DFT results

Within LDA, Ag2CdSnTe4 in I-42m (remark: without LO-TO splitting) is found to have a highest-frequency Γ mode without LO–TO splitting of 188 cm^-1.
Within HSE06, monoclinic LuSbO₄ in P2/c (remark: without LO-TO splitting) is found to have a highest-frequency Γ mode without LO–TO splitting of 767 cm^-1.
Within PET-OMAD-S+D3(BJ) (machine-learned potential), orthorhombic ZnCdMg₂Te₄ in Amm2 (remark: without LO-TO splitting) is found to have a highest-frequency Γ mode without LO–TO splitting of 275 cm^-1.
AlB2-type ScB₂ (-1.5% [0001] uniaxial strain) was studied in rVV10 (remark: without LO-TO splitting), where its highest-frequency Γ mode without LO–TO splitting equals 741 cm^-1.
Within rVV10, trigonal SnHfSSe₃ in P3m1 (1.5 GPa) (remark: without LO-TO splitting) is found to have a highest-frequency Γ mode without LO–TO splitting of 284 cm^-1.
Within PET-MAD-S 1.6 (machine-learned potential), In4GaP4Sb in Imm2 (at 1.5 GPa) (remark: without LO-TO splitting) is found to have a highest-frequency Γ mode without LO–TO splitting of 344 cm^-1.
Within HISS, rhombohedral YRbSTe in R3m (remark: without LO-TO splitting) is found to have a highest-frequency Γ mode without LO–TO splitting of 245 cm^-1.
Within PET-MAD-S 1.6 (machine-learned potential), beta-Sn in I4₁/amd (-1% [001] uniaxial strain) (remark: without LO-TO splitting) is found to have a highest-frequency Γ mode without LO–TO splitting of 116 cm^-1. In the lab, Sn (β-Sn, I41/amd) shows a highest zone-centre phonon of 126.6 cm⁻¹ (Γ5 mode, zero-pressure value of fit to pressure data, Raman spectroscopy).
Within r2SCAN, Ba3SiO in Imma (at 1.5 GPa) (remark: without LO-TO splitting) is found to have a highest-frequency Γ mode without LO–TO splitting of 326 cm^-1.
tetragonal ZnCu₂Cl₄ in I4̄2m was studied in optB88-vdW (remark: without LO-TO splitting), where its highest-frequency Γ mode without LO–TO splitting equals 267 cm^-1.
cubic Co₄NbSc in F4̄3m ((110)-plane biaxial strain: -1%) was studied in HSE06 (remark: without LO-TO splitting), where its highest-frequency Γ mode without LO–TO splitting equals 356 cm^-1.
trigonal Ge₃C in P3̄m1 was studied in GFN1-xTB (tight binding) (remark: without LO-TO splitting), where its highest-frequency Γ mode without LO–TO splitting equals 920 cm^-1.
orthorhombic AlGa₃P₂Sb₂ in Cmm2 (+1.5% [001] uniaxial strain) was studied in rVV10+SOC (remark: without LO-TO splitting), where its highest-frequency Γ mode without LO–TO splitting equals 363 cm^-1.
Within r2SCAN, monoclinic WLuO₄ in P2/c ((010)-plane biaxial strain: +0.8%) (remark: without LO-TO splitting) is found to have a highest-frequency Γ mode without LO–TO splitting of 830 cm^-1.
monoclinic Ga₄In₂AuAgLa₂ in C2 ((001)-plane biaxial strain: -0.8%) was studied in r2SCAN (remark: without LO-TO splitting), where its highest-frequency Γ mode without LO–TO splitting equals 228 cm^-1.
Within PET-OMat-S (machine-learned potential), trigonal Sn₂AgIn₂ in P3m1 (remark: doubtful: it relaxed to a cell whose proportions differ from the given one's by over 8%; without LO-TO splitting) is found to have a highest-frequency Γ mode without LO–TO splitting of 115 cm^-1.